First-principles data

Compound	Method	Remark	Result
cyclo[C(C(CH2)(CH3))CHCHC(CH3)CHCH]* → cyclo[C(C(CH2)2)CHCHC(CH3)CHCH]* + H* on Ru(10-15)	optB88-vdW//rev-vdW-DF2	the same calculation in rev-vdW-DF2 missed its lab check	forward activation barrier from the adsorbed reactant 0.51 eV; apparent activation energy relative to the gas-phase reactant -3.33 eV
the reaction CHCO* → CH* + CO* on Mo(111)	RPBE//rev-vdW-DF2	-	forward activation barrier from the adsorbed reactant 0.48 eV
loss of one Cl atom from adsorbed AlCl3 to the Ir(111) surface, leaving AlCl2* and Cl*	RPBE//rev-vdW-DF2	-	forward activation barrier from the adsorbed reactant 0.38 eV; apparent activation energy relative to the gas-phase reactant -0.46 eV
loss of one H atom from adsorbed CH3C(CH)CH3 to the Rh(111) surface, leaving CH3C(C)CH3* and H*	rev-vdW-DF2	this method missed its lab check	forward activation barrier from the adsorbed reactant 0.11 eV